- aqueous-phase silicon–nitrogen bond hydrolysis assisted by NH3 in silicon nitride modeled as the Si(NH2)(OH)2-NH2 cluster, associative pathway, 3 additional explicit waters, etchant concentration 1 mol/L: LC-ωPBE-D3(BJ)/SMD//B3LYP-D4 (remark: this method missed its lab check; in ωB97M-V/SMD it lies below a neighboring minimum, so is no barrier from that side) relative Gibbs energy of TS2 (hydrogen transfer, 25 °C, separated reactants as zero) 10.0 kJ/mol
- aqueous-phase attack of the HF2⁻ ion that cleaves the Si–N bond of Si(NHSiH3)2(NH2)-NHSiH3 (a cluster representing silicon nitride), associative pathway, 3 additional explicit waters, etchant concentration 1 mol/L: LC-ωPBE-D3(BJ)/SMD//B3LYP-D4 (remark: this method missed its lab check; in ωB97M-V/SMD it lies below a neighboring minimum, so is no barrier from that side) free energy of the second transition state (2 hydrogen transfers) with respect to the isolated reactants at 25 °C 44.4 kJ/mol
- aqueous H3PO4 etching of the Ge-O bond in a Ge(GeH3)3-OGeH3 cluster modelling native germanium oxide, associative pathway, 3 additional explicit waters, etchant concentration 1 mol/L: ωB97M-V/C-PCM//B3LYP-D4 (remark: this method missed its lab check; no saddle was found, so a constrained structure stands in for it) ΔG of TS2 vs. separated reactants (Ge–O cleavage, 25 °C) 39.6 kJ/mol
- wet-etch step in which aqueous F⁻ breaks the W-O bond of the WO3 cluster model WO2(OH)-OWO2OH, 1 M etchant, 3 more waters treated explicitly, bond from the metal to the incoming group forms first: PBE0-D3(BJ)/SMD//B3LYP-D4 (remark: this method missed its lab check; no saddle was found, so a constrained structure stands in for it; includes the metal's uptake of water; the metal may hold too few waters; forms with a further bridge, which can be much lower, were left out) ΔG of TS2 vs. separated reactants (W–O cleavage, 25 °C) -26.0 kJ/mol
- the aqueous oxidation of the Si-H bond of SiH(SiH3)(OH)-H (a cluster model of silicon) by HO2⁻, 3 further explicit waters, etchant at 1 mol/L, multistep oxidation: ωB97M-V/SMD//B3LYP-D4 (remark: this method missed its lab check; probably too high, as this functional overestimates saddles with a long O-O bond) Gibbs free energy of TS2 (H–O formation, Si–H and O–O cleavage, H transfer) relative to the separated reactants at 25 °C 52.8 kJ/mol
- aqueous hydrolysis of the Si–N bond in the silicon nitride cluster model Si(OH)3–N(SiH3)2, assisted by acetic acid, associative pathway, 3 additional explicit waters, etchant concentration 1 mol/L: ωB97M-V/C-PCM//B3LYP-D4 (remark: this method missed its lab check; in ωB97M-V/SMD it lies below a neighboring minimum, so is no barrier from that side) G(TS2) − G(separated reactants) for Si–N bond breaking with H transfer at 25 °C 47.4 kJ/mol
- H3PO4-mediated Si–N bond cleavage in the Si(NH2)2(OH)-NHSiH3 cluster model of SiN_x in water, associative pathway, 3 additional explicit waters, etchant concentration 1 mol/L: LC-ωPBE-D3(BJ)/SMD//B3LYP-D4 (remark: this method missed its lab check) free energy of the second transition state (2 hydrogen transfers) with respect to the isolated reactants at 25 °C -36.2 kJ/mol, relative Gibbs energy of the adduct INT2 (25 °C, separated reactants as zero) -65.4 kJ/mol, free-energy change at 25 °C on going from the isolated reactants to the third transition state (formation of the Si-O bond) -26.5 kJ/mol
- Si(SiH3)F2-H cluster (silicon model) with its Si-H bond oxidized by H2O2 and NH3 in aqueous solution, 3 extra waters included explicitly, relative to the preassociated etchant at 1 M, multistep oxidation path: ωB97M-V/SMD//B3LYP-D4 (remark: this method missed its lab check; probably too high, as this functional overestimates saddles with a long O-O bond) Gibbs free energy of TS2 (H–O formation, Si–H and O–O cleavage, H transfer) relative to the separated reactants at 25 °C 55.9 kJ/mol